Hf4ZrC5 in C2/m; r2SCAN+rVV10; density of states within about 0.4 eV of the Fermi level: 0.128 states/eV per atom